diffusion of the pair of substitutional O and a vacancy on N sites along the (11-22) twin boundary in WC-type TaN by RPBE (remark: not checked against measurements) → point-defect segregation energy from bulk TaN (negative if exothermic) -2.27 eV